We ran PBEsol ΔSCF on r2SCAN+rVV10 geometries on a Cl atom (bonded to 2 Zn of the surface) of reacted MoO2Cl2 (split into ClMoO2 (on O and Zn) and Cl (on Zn)) on clean wurtzite ZnO(10-10) (surface coverage 0.75 nm⁻²) (remark: not checked against measurements; other products may be lower) and found that its core-level Cl 2p3/2 binding-energy shift (relative to Cl bonded to Mo in gaseous MoO2Cl2) is -2.92 eV.